LuInPbCl6 (P312, no. 149) | DFT-HSE06 | calculated bandgap: 4.70 eV
Al2Ga2PAs3 (F-43m, no. 216) | BEEF-vdW | calculated bandgap: 0.95 eV
V5S4 (I4/m, no. 87), uniaxially strained by -0.5% along [001] | MS-B86bl | calculated bandgap: 0.00 eV
Mg7S5Se2 (R-3m), -1.6% biaxial strain in the (0001) plane | mBJ | calculated bandgap: 2.92 eV
Rb2KAu3Bi2 (R-3m, no. 166) | DFT-HSE06 | calculated bandgap: 1.47 eV
KLaSn2O6 (P4/mmm, no. 123), +2.4% axial strain along [100] at fixed cross-section | DFT-r2SCAN | calculated bandgap: 1.94 eV
ZrCu4Cd (F-43m), on the lattice of ZrCu4Zn | DFT (LDA) | calculated bandgap: 0.00 eV
chalcopyrite CuAlSe2 (I-42d), +0.5% uniaxial strain along [001] | DFT-r2SCAN | calculated bandgap: 1.52 eV [measured: unstrained CuAlSe2 (chalcopyrite, I-42d): band gap = 2.67 eV]
PbSi4O9 (C2, no. 5) | DFT-HSE06 | calculated bandgap: 4.90 eV
CrTa4NbB6 (P2/m, no. 10), fixed CrTa4NbC6 cell | DFT-HSE06 | calculated bandgap: 0.00 eV
SiCl3 (R-3), +1.5% shear strain between [1-100] and [11-20] | HSE06+D3 | calculated bandgap: 6.40 eV
CrSI (Pmmn, no. 59) | rev-vdW-DF2 | calculated bandgap: 0.21 eV
SrAg4 (I4/mmm) | DFT-HSE06 | calculated bandgap: 0.00 eV
Al2SeSCl2 (Pm, no. 6), uniaxially strained by -1.2% along [010] | MN12-SX | calculated bandgap: 4.82 eV
Au2CdSnS4 (I-42m, no. 121) | DFT-HSE06 | calculated bandgap: 0.31 eV
HgInBr4 (P-1, no. 2) | DD-r²SCANH | calculated bandgap: 4.07 eV
HfSnPt2S8 (P2/m) | GW (G0W0@PBEsol) | calculated bandgap: 1.67 eV
Ag5Al2 (P-1) | DFT-HSE06 | calculated bandgap: 0.00 eV
Ag4Au5Zn (P2/m, no. 10), uniaxially strained by +1% along [100] | HSE03+SOC | calculated bandgap: 0.00 eV
HfZr2S2Te4 (Cm, no. 8), +1.2% biaxial strain parallel to (001) | r²SCAN+D3(BJ) (remark: doubtful: the gap is so narrow that the bands may be crossed or inverted) | calculated bandgap: 0.05 eV
MoTiSiC3 (P3m1) | DFT-r2SCAN | calculated bandgap: 0.00 eV
orthorhombic calcium zirconium oxide, uniaxially strained by +1.6% along [010] | MS0 | calculated bandgap: 4.59 eV
Cd3BeSe4 (R3m, no. 160) | DFT-HSE06 | calculated bandgap: 1.79 eV
MnNiGe (P63/mmc), spins up-up-down-down | WC | calculated bandgap: 0.00 eV